Simulation summary

HSE03 run on Sn2As2Se5 [P-3m1, trigonal] finished: theoretical VBM–CBM gap = 0.26 eV
r2SCAN+D3(BJ) run on S [P3221, trigonal], at 1 GPa finished: theoretical VBM–CBM gap = 2.11 eV; vs lab value: S (orthorhombic, Fddd) at ambient pressure: band gap 2.6 eV
HSE06 run on Ga2CrTeO8 [Cmmm, orthorhombic], -1.2% biaxial strain in the (001) plane finished: theoretical VBM–CBM gap = 2.15 eV
r2SCAN run on monoclinic AlNbO4 [C2/m, monoclinic], +1.5% uniaxial strain along [010], other dimensions held finished: theoretical VBM–CBM gap = 3.99 eV
HSE06 run on BaCaMg4As4 [Cmmm] finished: theoretical VBM–CBM gap = 1.03 eV
PBEsol+DMFT run on HfNb3Mo3Al [R3] finished: theoretical VBM–CBM gap = 0.00 eV
r2SCAN+D3(BJ) run on C30H18 [P21/c, monoclinic], at 2 GPa finished: theoretical VBM–CBM gap = 2.43 eV
WC run on BeFeSi [I4mm] finished: theoretical VBM–CBM gap = 0.28 eV
HISS run on Ta2Ru2SiGe [Pm] finished: theoretical VBM–CBM gap = 0.00 eV
HSE06 run on La2MnZnAs2S2 [P-4m2, tetragonal], +0.5% biaxial strain in the (100) plane finished: theoretical VBM–CBM gap = 0.85 eV
HSEsol run on Al3SbAs2 [P-3m1, trigonal] finished: theoretical VBM–CBM gap = 0.00 eV
r2SCAN run on V3Co4Si [Pmmm, orthorhombic] finished: theoretical VBM–CBM gap = 0.00 eV
HSE06+D3(BJ) run on Bi2Te3-type In2Te3 [R-3m, rhombohedral], +0.75% uniaxial strain along [11-20] finished: theoretical VBM–CBM gap = 0.00 eV; vs lab value: unstrained In2Te3 (α, F-43m): band gap 1.1 eV (298 K)
DSH run on InGa5P2As4 [Pm] finished: theoretical VBM–CBM gap = 1.48 eV
PBEsol+DMFT run on BaSrLaFeO6 [F-43m] (remark: not the ground state) finished: theoretical VBM–CBM gap = 1.74 eV
PBEsol run on FeSiAl [I4mm, tetragonal] finished: theoretical VBM–CBM gap = 0.00 eV